Computed values

(110) Sr$_2$NiO$_3$ surface (P4$_2$/mmc, no. 131), spin polarization neglected
functional: r²SCAN
E$_{surf}$: 1.1 J/m2

(001) BiCu$_{16}$Zn$_7$AlSi$_7$Te$_{32}$ surface (Cm, no. 8)
functional: r²SCAN
remark: may be polar
E$_{surf}$: 0.4 J/m2

La4NiCd (F-43m), (511) surface, no spin
functional: r²SCAN
E$_{surf}$: 0.9 J/m2

(110) cubic Zn$_2$Ti$_3$O$_8$ surface
functional: r²SCAN
E$_{surf}$: 0.8 J/m2

(001) CeZr$_2$N$_4$ surface (C2/m, no. 12)
functional: r²SCAN
E$_{surf}$: 1.3 J/m2

(105) Sc$_4$ZrN$_5$ surface (Immm, no. 71)
functional: r2SCAN+rVV10
E$_{surf}$: 1.7 J/m2

α-Zr (P63/mmc), (10-11) surface
functional: r²SCAN
E$_{surf}$: 1.7 J/m2
observed: Zr (α (hcp), P63/mmc): mean surface energy 1.9 J/m²

BiHf4Zr3O16 (P1), (01-1) surface
functional: r²SCAN
E$_{surf}$: 1.3 J/m2

($\bar{1}$11) K$_7$LiPb$_8$O$_{12}$ surface (P1, no. 1)
functional: r²SCAN
E$_{surf}$: 0.5 J/m2

(110) Zn$_3$AsTe$_2$ surface (Cmc2$_1$, no. 36)
functional: r2SCAN+rVV10
E$_{surf}$: 0.5 J/m2

(0001) Ti$_4$Hg$_2$SiC$_2$ surface (P6$_3$/mmc, no. 194)
functional: r²SCAN
E$_{surf}$: 0.9 J/m2

(112) cobalt monoaluminide surface (Imma, no. 74)
functional: r²SCAN
E$_{surf}$: 2.0 J/m2

CaSc2O4 (Pnma), (001) surface
functional: r2SCAN+rVV10
E$_{surf}$: 1.4 J/m2

(111) Ag$_2$MgCl$_4$ surface (Fd$\bar{3}$m, no. 227)
functional: r2SCAN+rVV10
remark: may be polar
E$_{surf}$: 0.6 J/m2

(101) Rb$_2$PdH$_4$ surface (P4$_2$/mnm, no. 136)
functional: r²SCAN
E$_{surf}$: 0.1 J/m2

(110) CsTl$_3$F$_4$ surface (Pm, no. 6)
functional: r2SCAN+rVV10
E$_{surf}$: 0.2 J/m2